r²SCAN run on zinc-blende GaSb (F-43m), Ga on Sb's site next to a vacancy of Sb, charge -1 (remark: such values missed their lab check, which had only other elements; one k-point can split like atoms by about 0.3 eV) finished: ΔE_B(Sb 3d) w.r.t. perfect bulk (initial-state approx., 1 atom, 5.6 Å from defect center) = -0.28 eV, initial-state Sb 3d core-level binding-energy shift relative to the perfect crystal (single atom 5.7 Å from the defect center, lower value of the 2 inequivalent sites at that distance) = -0.28 eV, Sb 3d BE(defective) − BE(pristine), initial state only, single atom, higher-valued of 2 kinds of site at 5.7 Å from the defect centre = -0.18 eV, initial-state Sb 3d core-level binding-energy shift relative to the perfect crystal (single atom 6.4 Å from the defect center, lower value of the 2 inequivalent sites at that distance) = -0.24 eV, Sb 3d BE(defective) − BE(pristine), initial state only, single atom, higher-valued of 2 kinds of site at 6.4 Å from the defect centre = -0.16 eV